Simulation summary

Crystal  Space group  Functional  Enthalpy of formation [eV atom⁻¹]
silver lithium oxide (AgLiO)  Cmme  DFT-PBEsol  -0.9